DFT results

hydrogen-terminated Si(001)-2×1 surface, in-plane strain +1.5% (positive = tensile), neutral C atom on Si's site, 2.44 nm² cell by r2SCAN+rVV10 (remark: this method missed its lab check) → E_seg(9→6), negative = favourable -0.03 eV
Si(001)-(2×1):Cl, neutral Pb atom on Si's site, 2.36 nm² cell by rev-vdW-DF2//r2SCAN+rVV10 (remark: r2SCAN+rVV10 missed its lab check) → E_seg(9→6), negative = favourable -0.02 eV
Si(001)-(2×1):H, neutral As atom on Si's site, 2.36 nm² cell by RPBE//r2SCAN+rVV10 (remark: r2SCAN+rVV10 missed its lab check) → E_seg(9→6), negative = favourable 0.01 eV, segregation energy from the ninth atomic layer to the top atomic layer, with that site's H gone to the gas as ½ H2 (negative if favourable) -1.00 eV
clean Si(001)-2×1, strained by −3.0% in its plane, neutral Ge atom on Si's site, 2.22 nm² cell by rev-vdW-DF2//r2SCAN+rVV10 (remark: r2SCAN+rVV10 missed its lab check) → E_seg(9→6), negative = favourable 0.00 eV
2×1-reconstructed, hydrogen-passivated silicon (001) surface under −1.5% epitaxial strain, neutral Sb atom on Si's site, 2.29 nm² cell by rev-vdW-DF2//r2SCAN+rVV10 (remark: r2SCAN+rVV10 missed its lab check; a state is metallic, and so sensitive to the k-mesh) → segregation energy from the ninth atomic layer to the sixth atomic layer (negative if favourable) -0.01 eV, segregation energy from the ninth atomic layer to the top atomic layer, with that site's H gone to the gas as ½ H2 (negative if favourable) -1.27 eV
Ge(001)-(2×1):H, neutral B atom on Ge's site, 1.28 nm² cell by RPBE//r2SCAN+rVV10 (remark: r2SCAN+rVV10 missed its lab check) → E_seg(9→6), negative = favourable 0.00 eV, segregation energy from the ninth atomic layer to the top atomic layer, with that site's H gone to the gas as ½ H2 (negative if favourable) 0.80 eV
hydrogen-terminated Si(001)-2×1 surface, in-plane strain −3.0% (positive = tensile), neutral P atom on Si's site, 2.22 nm² cell by r2SCAN+rVV10 (remark: this method missed its lab check) → E_seg(9→6), negative = favourable 0.01 eV, segregation energy from the ninth atomic layer to the top atomic layer, with that site's H gone to the gas as ½ H2 (negative if favourable) -0.57 eV
H-covered Si(001)-2×1, strained by +3.0% in its plane, neutral Al atom on Si's site, 2.51 nm² cell by rev-vdW-DF2//r2SCAN+rVV10 (remark: r2SCAN+rVV10 missed its lab check) → E_seg(9→6), negative = favourable -0.01 eV, segregation energy from the ninth atomic layer to the top atomic layer, with that site's H gone to the gas as ½ H2 (negative if favourable) -0.14 eV
Si(001)-(2×1):Cl, neutral Ga atom on Si's site, 2.36 nm² cell by r2SCAN+rVV10 (remark: this method missed its lab check) → E_seg(9→6), negative = favourable -0.01 eV, segregation energy from the ninth atomic layer to the top atomic layer, with that site's Cl gone to the gas as ½ Cl2 (negative if favourable) 1.55 eV